Computed values

Within r2SCAN, a Co_Pd center (site 2 of 4) in Pd9AgBi2 (P4/mmm, #123) (1-in-18 replacement) (remark: doubtful) is found to have a substitution energy of 0.99 eV.

Within PBEsol, a Pt_Cr center in magnesium chromite (I4_1/amd, #141) (1-in-8 replacement) is found to have a substitution energy of 5.32 eV.

A Nb_V center in vanadium monoselenide (Cmcm, #63) (1-in-16 replacement) was studied in HSE06 (remark: doubtful: it includes the strain energy of another functional's geometry), where its substitution energy equals 2.32 eV.

An Ag_Ti center (8-fold site) in Mn5Si3-type pentatitanium trisilicide (1-in-30 replacement) was studied in r2SCAN+SOC (remark: doubtful: it includes the strain energy of another functional's geometry), where its substitution energy equals 2.63 eV.

Within TM, a Cl_Br center in titanium oxybromide (Pmmn, #59) (1-in-8 replacement) (remark: doubtful: it includes the strain energy of another functional's geometry) is found to have a substitution energy of -0.54 eV.

Within r2SCAN, a Pb_Sn center in Ti5Sn3 (P6_3/mcm, #193) (1-in-12 replacement) is found to have a substitution energy of 0.76 eV.

Sb substituting for Sn in Pd5SnP (P4/mmm) (1 in 4) was studied in HSE06, where its substitution energy equals 0.59 eV.

Sb substituting for Si in BaIr4Si4 (I4/m) (1 in 12) was studied in PBEsol, where its substitution energy equals 2.20 eV.

Within r2SCAN, a P_Te center (site 2 of 5) in ordered Cd0.6Hg0.4Te (Cm, #8) (1-in-15 replacement) (remark: doubtful) is found to have a substitution energy of 1.40 eV.

Zr substituting for Pa in PaO2 (Fm-3m) (1 in 8) was studied in PET-OMat-S (machine-learned potential), where its substitution energy equals 1.16 eV.

Within SevenNet-l3i5 (machine-learned potential), Zn substituting for Pt (next to 4 Cu and 8 Pt) in Pt6CuSb (P4/mmm) (1 in 24) is found to have a substitution energy of -1.13 eV.

Within r2SCAN+SOC, a W_Ti center in TiAg4 (C2/m, #12) (1-in-6 replacement) (remark: doubtful: it includes the strain energy of another functional's geometry) is found to have a substitution energy of 3.45 eV.